Relaxed structures from a DFT study of F on C's site at the Si core of the Lomer edge dislocation in SiC (F-43m)

They can include metastable forms and reference structures, such as a clean host or a free molecule. Learned potentials proposed many of the starting structures, and made any amorphous part.

The defect in the dipole's cell (C279FSi280, charge -1), relaxed in r2SCAN:
560
Lattice="15.3561 -15.482 -1.5404 15.3562 15.482 1.5401 0 0 12.3218" pbc="T T T"
Si 15.3 -13.825 -0.001
C 13.908 -12.651 0
C 16.955 -12.727 0
Si 15.743 -9.396 0
Si 18.822 -9.443 0
Si 12.734 -9.316 0
Si 9.726 -9.203 0.001
C 14.274 -8.263 0.001
C 17.312 -8.306 0.001
C 20.427 -8.349 0.002
C 8.186 -8.19 0.001
C 11.268 -8.204 0.001
Si 6.648 -5.153 0
Si 9.725 -5.154 0
Si 12.738 -5.068 0
Si 15.741 -4.993 0.002
Si 18.826 -4.95 0.001
Si 21.966 -4.878 0.002
Si 25.118 -4.876 0.002
C 8.188 -4.167 -0.002
C 5.175 -4.054 0
C 11.198 -4.053 0
C 14.177 -3.916 0.003
C 17.225 -3.867 0.001
C 20.344 -3.793 0.001
C 26.743 -3.788 0.001
C 23.542 -3.691 0.001
Si 7.013 -1.013 -0.003
Si 9.335 -1.017 -0.002
Si 4.121 -0.71 0.018
Si 12.267 -0.715 0.018
Si 1.1 -0.59 0
Si 15.283 -0.593 0.005
Si 18.368 -0.519 0
Si 28.718 -0.517 0.001
Si 21.551 -0.365 0.001
Si 25.53 -0.364 0.001
C 5.761 0.303 0.036
C 10.581 0.319 0.047
C 15.058 -14.908 1.541
Si 14.069 -11.563 1.54
Si 17.117 -11.635 1.539
C 18.757 -10.563 1.539
C 15.661 -10.49 1.54
C 12.674 -10.372 1.541
Si 8.186 -7.177 1.54
Si 11.271 -7.182 1.541
Si 14.287 -7.194 1.541
Si 17.327 -7.195 1.541
Si 20.434 -7.2 1.544
Si 23.542 -7.196 1.544
C 6.641 -6.17 1.54
C 9.733 -6.17 1.54
C 12.778 -6.116 1.541
C 15.792 -6.087 1.542
C 18.869 -6.078 1.542
C 21.987 -6.034 1.542
Si 8.187 -3.164 1.539
Si 5.242 -3.014 1.541
Si 11.129 -3.013 1.541
Si 14.064 -2.839 1.548
Si 17.108 -2.766 1.542
Si 20.259 -2.667 1.541
Si 26.825 -2.664 1.541
Si 23.539 -2.533 1.541
C 6.767 -2.044 1.537
C 9.606 -2.037 1.535
C 15.484 -1.682 1.543
C 18.57 -1.617 1.541
C 28.517 -1.613 1.541
C 21.775 -1.481 1.541
C 25.309 -1.479 1.541
Si 6.168 1.402 1.51
Si 10.185 1.434 1.532
Si 3.021 1.583 1.534
Si 13.357 1.584 1.54
Si 16.427 1.654 1.54
Si 19.44 1.756 1.54
Si 27.641 1.759 1.54
Si 22.252 2.086 1.54
Si 24.829 2.087 1.54
C 8.216 2.429 1.47
C 4.759 2.655 1.534
C 11.616 2.664 1.535
C 14.774 2.76 1.54
C 17.819 2.83 1.54
C 20.7 3.05 1.541
C 26.382 3.051 1.541
C 23.541 3.324 1.541
Si 12.912 6.047 1.545
Si 15.985 6.086 1.541
Si 18.994 6.166 1.541
Si 22.001 6.278 1.541
C 8.188 7.121 1.543
C 11.309 7.148 1.547
C 14.42 7.183 1.542
C 17.455 7.221 1.541
C 20.46 7.28 1.541
Si 18.992 10.414 1.541
Si 12.906 10.536 1.542
Si 15.992 10.491 1.542
C 14.508 11.621 1.542
C 17.554 11.569 1.542
C 3.894 -1.785 1.554
C 12.476 -1.783 1.554
Si 6.612 5.966 1.552
Si 9.772 5.98 1.561
Si 15.306 -13.823 3.081
C 13.911 -12.651 3.081
C 16.963 -12.727 3.081
Si 15.746 -9.397 3.081
Si 18.827 -9.446 3.08
Si 12.735 -9.317 3.081
Si 9.726 -9.204 3.081
C 20.433 -8.356 3.08
C 14.275 -8.264 3.081
C 17.315 -8.309 3.08
C 8.186 -8.191 3.08
C 11.268 -8.204 3.081
Si 6.649 -5.154 3.081
Si 9.725 -5.155 3.081
Si 12.737 -5.069 3.082
Si 15.741 -4.994 3.083
Si 18.825 -4.95 3.082
Si 21.965 -4.877 3.081
Si 25.117 -4.876 3.081
C 8.188 -4.168 3.081
C 5.176 -4.057 3.082
C 11.197 -4.055 3.081
C 14.177 -3.917 3.086
C 17.224 -3.867 3.082
C 20.343 -3.792 3.081
C 26.743 -3.788 3.081
C 23.542 -3.69 3.081
Si 7.034 -1.034 3.076
Si 9.337 -1.028 3.076
Si 4.16 -0.69 3.08
Si 12.213 -0.68 3.082
Si 1.114 -0.589 3.08
Si 15.262 -0.588 3.079
Si 18.36 -0.518 3.081
Si 28.724 -0.517 3.081
Si 21.549 -0.365 3.081
Si 25.532 -0.364 3.081
C 5.884 0.376 3.08
C 10.49 0.381 3.078
C 2.787 0.51 3.08
C 13.59 0.51 3.081
C 16.675 0.572 3.081
C 19.765 0.672 3.081
C 27.321 0.675 3.081
C 22.724 1.07 3.081
C 24.36 1.071 3.081
Si 8.195 3.591 3.074
Si 4.899 3.757 3.077
Si 11.478 3.77 3.082
Si 14.613 3.853 3.08
Si 17.658 3.919 3.081
Si 20.607 4.101 3.081
Si 26.475 4.102 3.081
Si 23.541 4.289 3.081
C 6.595 4.783 3.076
C 9.786 4.792 3.081
C 12.975 4.927 3.08
C 16.069 4.995 3.081
C 19.054 5.111 3.081
C 22.012 5.272 3.081
C 25.071 5.272 3.081
Si 11.299 8.293 3.086
Si 14.405 8.293 3.082
Si 17.443 8.289 3.081
Si 20.458 8.301 3.081
C 12.864 9.413 3.083
C 15.939 9.4 3.082
C 18.952 9.367 3.081
C 9.742 9.452 3.083
Si 17.67 12.646 3.089
Si 14.625 12.722 3.082
C 16.25 13.805 3.082
C 15.058 -14.908 4.621
Si 14.069 -11.563 4.621
Si 17.117 -11.635 4.622
C 18.757 -10.563 4.622
C 15.661 -10.49 4.621
C 12.674 -10.372 4.621
Si 8.186 -7.178 4.621
Si 11.271 -7.183 4.621
Si 14.288 -7.195 4.621
Si 17.328 -7.197 4.62
Si 20.434 -7.2 4.618
Si 23.542 -7.196 4.617
C 6.641 -6.171 4.621
C 9.733 -6.172 4.621
C 12.777 -6.118 4.621
C 15.794 -6.09 4.621
C 18.87 -6.079 4.62
C 21.988 -6.034 4.619
Si 8.188 -3.163 4.621
Si 5.248 -3.014 4.621
Si 11.127 -3.011 4.621
Si 14.051 -2.828 4.621
Si 17.104 -2.764 4.621
Si 20.257 -2.667 4.621
Si 26.826 -2.664 4.621
Si 23.539 -2.533 4.621
C 6.768 -2.041 4.621
C 9.606 -2.037 4.621
C 3.919 -1.765 4.621
C 12.454 -1.762 4.621
C 15.474 -1.676 4.621
C 18.566 -1.615 4.621
C 28.521 -1.611 4.621
C 21.773 -1.48 4.621
C 25.311 -1.478 4.621
Si 6.218 1.429 4.621
Si 10.162 1.433 4.621
Si 3.039 1.592 4.621
Si 13.337 1.591 4.621
Si 16.423 1.656 4.621
Si 19.437 1.756 4.621
Si 27.644 1.759 4.621
Si 22.252 2.086 4.621
Si 24.829 2.087 4.621
C 8.19 2.41 4.62
C 4.773 2.655 4.621
C 11.604 2.661 4.621
C 14.766 2.758 4.621
C 17.816 2.831 4.621
C 20.699 3.049 4.621
C 26.383 3.051 4.621
C 23.541 3.324 4.621
Si 6.623 5.946 4.621
Si 9.758 5.952 4.621
Si 12.904 6.041 4.621
Si 15.984 6.085 4.621
Si 18.993 6.165 4.621
Si 22.001 6.278 4.621
C 8.188 7.113 4.621
C 11.3 7.136 4.621
C 14.416 7.179 4.621
C 17.454 7.22 4.621
C 20.46 7.279 4.621
Si 18.992 10.412 4.622
Si 12.907 10.538 4.622
Si 15.991 10.489 4.624
C 14.51 11.622 4.622
C 17.553 11.566 4.626
Si 15.3 -13.825 6.163
C 13.908 -12.651 6.161
C 16.955 -12.727 6.162
Si 15.743 -9.397 6.161
Si 18.822 -9.444 6.161
Si 12.734 -9.316 6.161
Si 9.726 -9.204 6.161
C 14.274 -8.264 6.161
C 17.312 -8.307 6.16
C 20.427 -8.349 6.159
C 8.186 -8.19 6.161
C 11.267 -8.204 6.161
Si 6.649 -5.155 6.161
Si 9.725 -5.155 6.161
Si 12.737 -5.069 6.16
Si 15.741 -4.995 6.158
Si 18.825 -4.95 6.159
Si 21.966 -4.878 6.159
Si 25.118 -4.876 6.159
C 8.188 -4.168 6.161
C 5.176 -4.057 6.16
C 11.198 -4.055 6.16
C 14.177 -3.918 6.156
C 17.224 -3.867 6.159
C 20.343 -3.793 6.16
C 26.743 -3.789 6.16
C 23.542 -3.691 6.16
Si 7.034 -1.034 6.166
Si 9.337 -1.028 6.166
Si 4.16 -0.69 6.162
Si 12.213 -0.68 6.16
Si 1.114 -0.589 6.163
Si 15.262 -0.588 6.163
Si 18.36 -0.518 6.161
Si 28.724 -0.517 6.161
Si 21.55 -0.365 6.161
Si 25.532 -0.364 6.161
C 5.884 0.376 6.161
C 10.49 0.381 6.163
C 2.787 0.51 6.162
C 13.59 0.51 6.161
C 16.675 0.572 6.161
C 19.765 0.672 6.161
C 27.321 0.675 6.161
C 22.724 1.07 6.161
C 24.36 1.071 6.161
Si 8.195 3.591 6.167
Si 4.9 3.758 6.164
Si 11.478 3.77 6.159
Si 14.613 3.853 6.162
Si 17.658 3.919 6.161
Si 20.607 4.101 6.161
Si 26.475 4.102 6.161
Si 23.541 4.289 6.161
C 6.595 4.783 6.165
C 9.786 4.792 6.161
C 12.976 4.927 6.161
C 16.069 4.995 6.161
C 19.054 5.111 6.161
C 22.012 5.273 6.161
C 25.071 5.273 6.161
Si 11.299 8.293 6.156
Si 14.404 8.291 6.16
Si 17.442 8.288 6.161
Si 20.459 8.3 6.161
C 12.863 9.412 6.159
C 15.937 9.396 6.161
C 18.952 9.365 6.161
C 9.741 9.451 6.16
Si 14.628 12.723 6.161
Si 17.68 12.653 6.161
C 16.258 13.808 6.161
C 15.042 -14.912 7.701
Si 14.063 -11.564 7.703
Si 17.105 -11.638 7.705
C 18.748 -10.558 7.701
C 15.654 -10.488 7.701
C 12.671 -10.371 7.701
Si 8.186 -7.177 7.702
Si 11.271 -7.182 7.701
Si 14.287 -7.194 7.701
Si 17.326 -7.195 7.701
Si 20.433 -7.197 7.7
Si 23.543 -7.192 7.697
C 6.641 -6.17 7.702
C 9.733 -6.17 7.702
C 12.777 -6.116 7.701
C 15.792 -6.087 7.7
C 18.869 -6.077 7.7
C 21.988 -6.033 7.7
Si 8.187 -3.164 7.703
Si 5.243 -3.014 7.701
Si 11.129 -3.013 7.701
Si 14.064 -2.839 7.694
Si 17.108 -2.766 7.699
Si 20.259 -2.668 7.7
Si 26.825 -2.664 7.701
Si 23.539 -2.534 7.701
C 6.768 -2.044 7.705
C 9.606 -2.038 7.707
C 3.895 -1.785 7.688
C 12.476 -1.783 7.687
C 15.484 -1.682 7.699
C 18.57 -1.617 7.701
C 28.517 -1.613 7.701
C 21.775 -1.481 7.701
C 25.31 -1.479 7.701
Si 6.168 1.402 7.731
Si 10.186 1.434 7.71
Si 3.021 1.583 7.708
Si 13.357 1.584 7.701
Si 16.427 1.654 7.702
Si 19.44 1.756 7.702
Si 27.641 1.759 7.702
Si 22.252 2.086 7.702
Si 24.829 2.087 7.702
C 4.759 2.655 7.707
C 11.616 2.664 7.706
C 14.774 2.76 7.702
C 17.819 2.831 7.702
C 20.7 3.05 7.701
C 26.382 3.051 7.701
C 23.541 3.324 7.702
Si 6.613 5.966 7.689
Si 9.772 5.981 7.68
Si 12.912 6.046 7.698
Si 15.985 6.086 7.701
Si 18.994 6.165 7.701
Si 22.001 6.278 7.701
C 8.188 7.121 7.698
C 11.309 7.148 7.695
C 14.42 7.182 7.7
C 17.455 7.22 7.701
C 20.461 7.279 7.702
Si 18.993 10.412 7.7
Si 12.907 10.536 7.7
Si 15.991 10.488 7.699
C 14.509 11.621 7.7
C 17.553 11.565 7.696
C 8.217 2.429 7.771
Si 8.204 3.784 9.104
Si 15.282 -13.825 9.242
C 13.893 -12.652 9.241
C 16.916 -12.733 9.242
Si 15.742 -9.396 9.242
Si 18.821 -9.443 9.241
Si 12.733 -9.316 9.242
Si 9.726 -9.203 9.242
C 14.273 -8.262 9.242
C 17.311 -8.306 9.241
C 20.428 -8.348 9.241
C 8.186 -8.19 9.242
C 11.267 -8.203 9.242
Si 6.648 -5.153 9.243
Si 9.725 -5.154 9.242
Si 12.738 -5.068 9.242
Si 15.741 -4.993 9.24
Si 18.825 -4.95 9.241
Si 21.966 -4.878 9.241
Si 25.118 -4.876 9.241
C 8.188 -4.167 9.244
C 5.175 -4.054 9.243
C 11.198 -4.053 9.242
C 14.177 -3.916 9.239
C 17.225 -3.867 9.241
C 20.344 -3.793 9.241
C 26.743 -3.789 9.241
C 23.542 -3.691 9.241
Si 7.014 -1.012 9.244
Si 9.335 -1.017 9.244
Si 4.122 -0.708 9.225
Si 12.267 -0.715 9.223
Si 1.1 -0.59 9.242
Si 15.283 -0.593 9.237
Si 18.368 -0.519 9.241
Si 28.718 -0.517 9.241
Si 21.552 -0.365 9.241
Si 25.53 -0.364 9.242
C 5.763 0.305 9.207
C 10.582 0.319 9.194
C 2.752 0.498 9.242
C 13.63 0.495 9.232
C 16.692 0.568 9.241
C 19.772 0.671 9.241
C 27.314 0.673 9.241
C 22.724 1.07 9.242
C 24.359 1.07 9.242
Si 11.499 3.781 9.233
Si 14.621 3.852 9.24
Si 17.662 3.919 9.242
Si 20.609 4.102 9.242
Si 26.472 4.103 9.242
Si 23.54 4.289 9.242
C 6.587 4.804 9.246
C 9.803 4.835 9.224
C 12.985 4.936 9.239
C 16.074 4.997 9.242
C 19.056 5.112 9.241
C 22.012 5.273 9.242
C 25.07 5.273 9.242
Si 11.3 8.294 9.239
Si 14.406 8.293 9.241
Si 17.443 8.289 9.242
Si 20.459 8.301 9.242
C 12.864 9.413 9.241
C 15.94 9.4 9.241
C 18.952 9.367 9.242
C 9.743 9.453 9.241
Si 17.671 12.645 9.234
Si 14.625 12.722 9.241
C 16.25 13.805 9.241
Si 4.869 3.741 9.258
C 15.042 -14.912 10.783
Si 14.063 -11.564 10.781
Si 17.104 -11.638 10.778
C 18.748 -10.558 10.782
C 15.654 -10.487 10.782
C 12.671 -10.371 10.782
Si 8.186 -7.177 10.782
Si 11.271 -7.182 10.782
Si 14.287 -7.194 10.782
Si 17.326 -7.195 10.782
Si 20.433 -7.197 10.783
Si 23.543 -7.192 10.785
C 6.64 -6.17 10.782
C 9.734 -6.171 10.782
C 12.778 -6.116 10.782
C 15.792 -6.086 10.782
C 18.869 -6.077 10.782
C 21.988 -6.033 10.783
Si 8.186 -3.159 10.782
Si 5.243 -3.008 10.782
Si 11.13 -3.01 10.782
Si 14.064 -2.838 10.782
Si 17.11 -2.767 10.782
Si 20.26 -2.668 10.782
Si 26.824 -2.664 10.782
Si 23.539 -2.534 10.782
C 6.768 -2.035 10.782
C 9.606 -2.031 10.782
C 3.9 -1.774 10.782
C 12.474 -1.775 10.782
C 15.486 -1.682 10.782
C 18.572 -1.617 10.782
C 28.515 -1.613 10.782
C 21.776 -1.481 10.782
C 25.309 -1.479 10.782
Si 10.687 1.204 10.782
Si 6.007 1.332 10.784
Si 2.987 1.589 10.781
Si 13.414 1.562 10.782
Si 16.449 1.648 10.782
Si 19.445 1.755 10.782
Si 27.634 1.759 10.782
Si 22.253 2.086 10.782
Si 24.827 2.087 10.782
C 4.63 2.641 10.781
C 11.716 2.699 10.781
C 14.802 2.756 10.782
C 17.831 2.831 10.782
F 8.411 3.091 10.78
C 20.703 3.05 10.782
C 26.377 3.052 10.782
C 23.54 3.324 10.782
Si 6.618 5.976 10.781
Si 9.769 5.987 10.782
Si 12.91 6.045 10.782
Si 15.987 6.086 10.782
Si 18.994 6.165 10.782
Si 22.001 6.279 10.782
C 8.19 7.126 10.782
C 11.308 7.146 10.782
C 14.42 7.183 10.782
C 17.455 7.222 10.782
C 20.461 7.28 10.782
Si 18.992 10.414 10.782
Si 12.906 10.536 10.782
Si 15.992 10.491 10.781
C 14.508 11.621 10.781
C 17.555 11.569 10.78
C 2.751 0.498 12.322
C 13.63 0.495 12.331
C 16.692 0.568 12.323
C 19.772 0.671 12.322
C 27.314 0.673 12.322
C 22.724 1.07 12.322
C 24.359 1.071 12.322
Si 4.87 3.741 12.305
Si 11.499 3.781 12.33
Si 14.621 3.852 12.324
Si 17.662 3.919 12.321
Si 20.609 4.102 12.322
Si 26.472 4.103 12.322
Si 23.54 4.29 12.322
C 6.588 4.804 12.317
C 9.803 4.835 12.339
C 12.985 4.936 12.325
C 16.074 4.997 12.322
C 19.056 5.112 12.323
C 22.012 5.273 12.322
C 25.07 5.273 12.322
Si 11.3 8.294 12.325
Si 14.406 8.293 12.323
Si 17.443 8.289 12.322
Si 20.458 8.301 12.322
C 12.864 9.413 12.323
C 15.94 9.4 12.323
C 18.952 9.367 12.322
C 9.743 9.453 12.323
Si 14.623 12.721 12.323
Si 17.673 12.651 12.322
C 16.246 13.803 12.322
Si 8.203 3.783 12.459
